Simulation summary

formula & space group & theory & energy of mixing from LaN and YN in the Fm-3m structure [meV/atom] \\
\hline
LaY3N4 & Pm-3m & DFT (r2SCAN) & 78.69 \\